Simulation summary

Q: What does WC give for Hf<sub>3</sub>Se<sub>2</sub>S<sub>4</sub> in P-1?
A: The computed lowest direct band-gap energy E<sub>dir</sub> is 1.298 eV.